{"compound": "MnFePt3Ni3", "space_group": "P-4m2", "method": "r2SCAN+rVV10", "D(E) averaged from about 0.2 eV below to about 0.2 eV above EF [states/eV per atom]": 0.462, "spin polarization P close to the Fermi level [%]": -35.08, "largest on-site spin moment [μ_B]": 3.780}
{"compound": "WMo2C3", "space_group": "P-6m2, No. 187", "method": "optB88-vdW", "D(E) averaged from about 0.2 eV below to about 0.2 eV above EF [states/eV per atom]": 0.200}
{"compound": "Pt3Se4S2", "space_group": "R3, No. 146", "system": "(0001) in-plane biaxial strain of +2%", "method": "rev-vdW-DF2", "remark": "doubtful", "D(E) averaged from about 0.2 eV below to about 0.2 eV above EF [states/eV per atom]": 0.176}
{"compound": "TaWSe4", "space_group": "P-6m2, No. 187", "system": "uniaxially strained by -1% along [11-20]", "method": "PBE+D3(BJ)", "D(E) averaged from about 0.2 eV below to about 0.2 eV above EF [states/eV per atom]": 0.437, "E(ε) − E(0) [meV per atom]": 1.132, "axial stress under uniaxial loading (tensile positive) [GPa]": -1.703}
{"compound": "Zr2AgC", "space_group": "P63/mmc", "method": "DFT (r2SCAN)", "D(E) averaged from about 0.2 eV below to about 0.2 eV above EF [states/eV per atom]": 0.804}
{"compound": "LiPdSi2", "space_group": "Cmcm, No. 63", "method": "optB88-vdW", "D(E) averaged from about 0.2 eV below to about 0.2 eV above EF [states/eV per atom]": 0.405}
{"compound": "tetragonal WSi2", "system": "under biaxial strain of -3.6% in the (001) plane, other dimensions fixed", "method": "DFT (LDA)", "D(E) averaged from about 0.2 eV below to about 0.2 eV above EF [states/eV per atom]": 0.089, "E(ε) − E(0) [meV per atom]": 70.34, "mean in-plane stress σ∥ (positive = tensile) [GPa]": -25.21}
{"compound": "Hf2TiMoN4", "space_group": "P4mm, No. 99", "system": "at a pressure of 6 GPa", "method": "DFT-PBEsol", "D(E) averaged from about 0.2 eV below to about 0.2 eV above EF [states/eV per atom]": 0.469}